crystal, symmetry, case, method, remark, result
HfZrO4, P21, "C on Zr's site, an ordered alloy", hybrid DFT (HSE06), -, "distance from the C atom to its nearest neighbour, O (charge -2) 1.29 Å; displacement of the C atom from the lattice site (charge -2) 1.64 Å; distance from the C atom to its nearest neighbour, O (charge -3) 1.36 Å; displacement of the C atom from the lattice site (charge -3) 1.59 Å; distance from the C atom to its nearest neighbour, O (charge -4) 1.36 Å; displacement of the C atom from the lattice site (charge -4) 1.60 Å"
α-quartz germania, -, C dopant on an O site, hybrid DFT (HSE06), this charge state isn't settled, "distance from the C atom to its nearest neighbour, O (charge +4) 1.11 Å; displacement of the C atom from the lattice site (charge +4) 1.09 Å; distance from the C atom to its nearest neighbour, O (charge +2) 1.19 Å; displacement of the C atom from the lattice site (charge +2) 0.40 Å; distance from the C atom to its nearest neighbour, O (charge 0) 1.20 Å; displacement of the C atom from the lattice site (charge 0) 0.36 Å"
tetragonal BTO, No. 99, interstitial C atom, DD-RSH-CAM, the perfect host is probably unstable at 0 K, "distance from the C atom to its nearest neighbour, O (charge +4) 1.26 Å; distance from the C atom to its nearest neighbour, O (charge +2) 1.37 Å; distance from the C atom to its nearest neighbour, O (charge -1) 1.30 Å; distance from the C atom to its nearest neighbour, O (charge -2) 1.32 Å"
cubic scandia, -, interstitial C atom, hybrid DFT (HSE06), -, "distance from the C atom to its nearest neighbour, O (charge +4) 1.27 Å; distance from the C atom to its nearest neighbour, O (charge +2) 1.30 Å; distance from the C atom to its nearest neighbour, O (charge +1) 1.39 Å; distance from the C atom to its nearest neighbour, O (charge 0) 1.46 Å"